Crystal  Symmetry  System  Functional  Ionization energy [eV]
barium iron tantalate (Ba2FeTaO6)  Fm-3m  (100) surface plane, Ba2O2-terminated, with FeTaO4 beneath, from the bulk band edges  r²SCAN+U  3.57
CuInSiS4  I-4  (110) surface plane, S-terminated, with CuIn beneath, from the bulk band edges  r²SCAN  6.39
silver nitrate (AgNO3)  R3c  (11-20) surface plane, O-terminated, with O and O beneath, from the bulk band edges  HSE  7.82
Fe2ScF9  P-3m1  (0001) surface plane, terminated by half a layer of F, with Fe beneath, from the bulk band edges  r²SCAN+U  11.31
Ag2CdSiTe2Se2  Fmm2  (101) surface plane, Se-terminated, with CdSi beneath, from the bulk band edges  r²SCAN+rVV10  6.00
GeSb2Se4  R-3m  (10-110) surface plane, Se-terminated, with Sb beneath, from the bulk band edges  r²SCAN+rVV10  4.52
CuZnF4  C2/c  (010) surface, ending in 4 F over Zn, from the bulk band edges  HSE  10.00
Al4SnO7  Pmn21  (100) surface plane, AlO-terminated, with O beneath, from the bulk band edges  r²SCAN  6.51